Calculated properties

| formula | space group | theory | result |
|---|---|---|---|
| Y3GaO6 | Cmc2_1 | r2SCAN with independent particles and HSE06's gap | Abbe number V_d 46.7; polarization-dependent absorption edge shift 0.20 eV; ε_∞ (IPA) 3.64; theoretical maximum solar cell efficiency for a film 500 nm thick 0.0 %; α at λ = 589 nm 0.00 per μm |
| KNaSe | Pnma | an independent-particle absorption spectrum (r2SCAN, shifted to HSE06's gap) | Abbe number V_d 12.1; absorption onset (α = 1 μm⁻¹) 3.06 eV; static birefringence Δn (IPA) 0.021; polarization-dependent absorption edge shift 0.11 eV; independent-particle refractive index in the long-wavelength limit 1.94; ε_∞ (IPA) 3.76 |
| CdGeO3 | C2/c | r2SCAN with independent particles and HSE06's gap | Abbe number V_d 32.1; polarization-dependent absorption edge shift 0.43 eV; ε_∞ (IPA) 3.43; theoretical maximum solar cell efficiency for a film 500 nm thick 0.3 %; α at λ = 589 nm 0.00 per μm |
| MnZrO3 | R-3 | r2SCAN with independent particles and HSE06's gap | Abbe number V_d 31.6; polarization-dependent absorption edge shift 0.02 eV; ε_∞ (IPA) 4.20; theoretical maximum solar cell efficiency for a film 30 nm thick 0.0 %; α at λ = 589 nm 0.00 per μm |
| Mg3HgS4 | P-43m | r2SCAN with independent particles and HSE06's gap | Abbe number V_d 12.7; polarization-dependent absorption edge shift 0.00 eV; ε_∞ (IPA) 4.59 |
| KYGe2O6 | C2/c | r2SCAN with independent particles and HSE06's gap | Abbe number V_d 51.8; polarization-dependent absorption edge shift 0.26 eV; ε_∞ (IPA) 2.94; theoretical maximum solar cell efficiency for a film 500 nm thick 0.0 %; α at λ = 589 nm 0.00 per μm |
| KSr2TaO5 | I4/mcm | r2SCAN with independent particles and HSE06's gap | Abbe number V_d 33.2 |
| LaBi7Ti6O24 | P1 | r2SCAN with independent particles and HSE06's gap | Abbe number V_d 24.3; polarization-dependent absorption edge shift 0.33 eV; ε_∞ (IPA) 5.40; theoretical maximum solar cell efficiency for a film 500 nm thick 0.0 %; α at λ = 589 nm 0.00 per μm |
| cation-ordered orthorhombic ZnTiN2 | - | r2SCAN with independent particles and HSE06's gap | Abbe number V_d 16.5; polarization-dependent absorption edge shift 0.04 eV; ε_∞ (IPA) 6.55; theoretical maximum solar cell efficiency for a film 500 nm thick 0.0 %; α at λ = 589 nm 0.00 per μm |
| ordered Mg0.5Zn0.5S | P-4m2 | r2SCAN with independent particles and HSE06's gap | Abbe number V_d 21.2; polarization-dependent absorption edge shift 0.00 eV; ε_∞ (IPA) 4.49; theoretical maximum solar cell efficiency for a film 500 nm thick 0.3 %; α at λ = 589 nm 0.00 per μm |
| RbLaW2O8 | C2/m | r2SCAN with independent particles and HSE06's gap | Abbe number V_d 32.0; polarization-dependent absorption edge shift 0.14 eV; ε_∞ (IPA) 4.03; theoretical maximum solar cell efficiency for a film 500 nm thick 0.0 %; α at λ = 589 nm 0.00 per μm |
| Ni2SiO4 | Fd-3m | r2SCAN+U with independent particles and r2SCAN+U's gap | Abbe number V_d 26.8; ε_∞ (IPA) 3.90; α at λ = 589 nm 0.00 per μm; theoretical maximum solar cell efficiency for a film 50 nm thick 0.0 % |